According to r²SCAN+rVV10, initially unpassivated iridium (111) surface with sulfur adsorbed to an areal density of 1.3 atoms/nm² (0.76 nm² surface cell) (remark: from a provisional projection) has an average ICOHP between an added S atom in an fcc hollow and its 3 bonded Ir neighbors of -3.48 eV and a mean ICOBI per S–Ir bond for S adsorbed in an fcc hollow and coordinated to 3 Ir of 0.56.